Simulation summary

FeCoNi (Imm2), (100) surface, 6.2 Å film / DFT (PBE) / magnetic moment 1.74 μB/atom
fcc Ni, (110) slab, film 9.9 angstroms in thickness / DFT (PBE) / magnetic moment 0.67 μB/atom
olivine LiFeAsO<sub>4</sub> (Pnma) / WC (remark: not the ground state) / magnetic moment 0.57 μB/atom
YCo<sub>5</sub> (P6/mmm) / DFT (PBE) / magnetic moment 1.14 μB/atom [lab value: saturation moment per atom 1.39 μB (CaCu5 type, 4.2 K)]